1. amorphous ternary oxide containing indium and zinc in a mole ratio of 5 to 1, H atom (of a hydroxyl; nearest O at 0.973 and 2.41 Å; its O has In at 2.24 Å (which has 6 O), In at 2.30 Å (6 O), In at 2.32 Å (5 O)) at interstitial H (charge -1; as a hydroxyl; nearest metals In at 2.6 Å, In at 3.0 Å, In at 3.0 Å, In at 3.3 Å and In at 3.3 Å): LAK on r2SCAN geometries (remark: such values missed their lab check, which had only other elements; a learned potential made the glass; the structure isn't a minimum in HSE06; it may ionize in a larger cell; metals trap two of the electrons, and in HSE06 such forms are almost never as stable as charge +1; includes a lasting rearrangement of the glass) quadrupole coupling C_Q of ²H 0.279 MHz, field-gradient asymmetry η 0.01
2. amorphous ternary oxide containing indium and gallium in a mole ratio of 1 to 2, O atom (bonded to 3 Ga; 3.33 Å from the defect) at interstitial H (charge +1; as a hydroxyl; nearest metals Ga at 2.3 Å, Ga at 2.7 Å, In at 2.7 Å, Ga at 2.8 Å and Ga at 2.9 Å): r2SCAN meta-GGA (remark: such values missed their lab check; a learned potential made the glass; includes a lasting rearrangement of the glass) quadrupole coupling C_Q of ¹⁷O 6.58 MHz, field-gradient asymmetry η 0.24
3. C on O's site with added F near the interface of amorphous Al2O3 on amorphous InGaZnO4, 1.2 Å into the amorphous InGaZnO4 from interface 1: HISS (remark: one site in one model; includes a wider rearrangement of the stack; its depth differs with its charge; not checked against measurements) binding energy (positive if bound) relative to a free F atom (charge 0 before and after) 4.05 eV
4. oxidation of the Ge–Si bond in the SiGe cluster model Ge(SiH3)(OH)F-SiH3 by H2O2 in aqueous solution, 3 further explicit waters, etchant at 1 mol/L, multistep oxidation: LC-ωPBE-D3(BJ)/SMD//B3LYP-D4 (remark: this method missed its lab check; no saddle was found, so a constrained structure stands in for it) Gibbs energy of the first transition state relative to the separated reactants (Si-O forms and 2 H transfers, 25 °C) 80.9 kJ/mol